r2SCAN gives orthorhombic Ca₃Cu₃ZnGa (Cmc2₁) a heat of formation of -0.24 eV atom⁻¹.